First-principles data

Crystal & Symmetry & System & Method & Remark & Result \\
\hline
Si-terminated CoSi2(111) slab with Mo substituted at one Si site 4.5 Å below the surface & - & - & BEEF-vdW on rescaled rev-vdW-DF2 geometries & the same calculation in rev-vdW-DF2 missed its lab check on pure metals; the thin clean slab is slightly more stable with its upper planes slid & substitution energy E_sub (Mo on the Si site, elemental solid reference states) 0.59 eV; segregation energy ΔE_seg referenced to a like site 6.1 Å beneath the surface (negative values favour this site) 0.02 eV \\
H/Si(110) (H-capped everywhere but the reacting site) & - & band of the bend of SiH bonded to three Si (4 modes per cell) at the reacting site before the step AsH3(g) → AsH2* + H* (at two bonded surface atoms (bare Si and bare Si)), 1.3 nm² cell & DFT-PBEsol & - & intensity-weighted average harmonic wavenumber 590 1/cm \\
pair of neutral Fe and Te atoms in vacuum & - & lowest electronic state found, head-on collision, by centre-of-mass energy & scalar-relativistic Hartree-Fock & not checked against measurements & classical turning point at 1000 eV 0.620 Å; classical turning point at 3000 eV 0.4448 Å \\
CoAl & #221 & freestanding 0.41-nm-thick (111)-oriented thin film, 5 atomic layers, both faces Al-terminated, 300 K, current along [10-1] & DFT-PBEsol & not checked against measurements & G_ball/W 5.24 G₀/nm; G_ballistic/A 0.996 ×10¹⁵ S/m²; (G_bal/A)/(G_bal/A)_bulk 2.28; σ/σ_bulk in the constant relaxation time approximation with τ = τ_bulk 1.28 \\